- InGaSe2 (space group P-6m2): PET-OMAD-S+D3(BJ) (machine-learned potential) average volume per atom 25 Å³/atom